Computed values

formula & functional & remark & distance to the nearest Ir atom at the step's foot [angstrom] & q$_B$ at the foot of the step [e] & unsigned Hirshfeld atomic spin moment at the foot of the step [μB] \\
\hline
single Ir adatom at an A-type step on Ir(111) with 50% Mg in the edge row, at every other site & r2SCAN+rVV10 & the adatom is metastable, as it's lower once it enters or rearranges the surface; the added element's arrangement is assumed & 2.50 & -0.39 & 0.19 \\